{"formula": "rhombohedral Na₃SbSeS₃", "sg": "R3m", "xc": "DFT (PBEsol)", "electronic permittivity": 5.36, "lowest optical vibration at Γ [cm⁻¹]": 58, "highest vibration at Γ, with the longitudinal shift [cm⁻¹]": 384, "frequency of Na in step with its own copies [cm⁻¹]": 129}
{"formula": "KAlSn", "sg": "P-6m2", "case": "temperature: 300, grain: 50", "xc": "Boltzmann equation in PET-MAD, on a structure that the potential relaxed and DFT didn't", "share of the lattice thermal conductivity that is tunnelling between modes at 300 K by the Boltzmann equation in a learned potential [%]": 0.0, "share of the heat-carrying phonons' scattering that is by four-phonon collisions at 300 K by the Boltzmann equation in a learned potential [%]": 17, "free path beyond which half of the heat is carried at 300 K by the Boltzmann equation in a learned potential [nm]": 43.7, "mean lattice thermal conductivity in grains of 50 nm at 300 K by the Boltzmann equation in a learned potential [W/(m K)]": 2.8}
{"formula": "Zr2Ag", "sg": "I4/mmm", "xc": "DFT (r2SCAN)", "width of the hyperbolic range of photon energy [eV]": 0.00, "chroma C*": 4, "lightness L*": 80, "redness a*": 1, "yellowness b*": -4, "least plasma energy over polarisations [eV]": 3.74}
{"formula": "monoclinic Cs₃H(SH)₂", "sg": "C2/m", "xc": "hybrid DFT (HSE06)", "calculated band gap [eV]": 3.76}
{"formula": "monoclinic LiAlS₄", "sg": "P2₁/c", "xc": "DFT (r2SCAN)", "density [g/cm³]": 2.55, "energy above competing phases [meV/atom]": 112, "cohesive energy [eV/atom]": 3.70}
{"formula": "hexagonal SrAgAs", "sg": "P6₃/mmc", "xc": "DFT (r2SCAN)", "density [g/cm³]": 6.01, "energy above competing phases [meV/atom]": -62, "cohesive energy [eV/atom]": 3.43}
{"formula": "cubic LiRh₂Ge", "sg": "Fm-3m", "xc": "linear response in PBEsol", "electron-phonon coupling λ": 0.12}
{"formula": "tetragonal Cs₂SnCl₄", "sg": "I4/mmm", "xc": "r2SCAN+rVV10 with independent particles and HSE06's gap, at long wavelengths", "long-wave birefringence by independent particles": 0.199, "long-wave refractive index by independent particles": 1.95}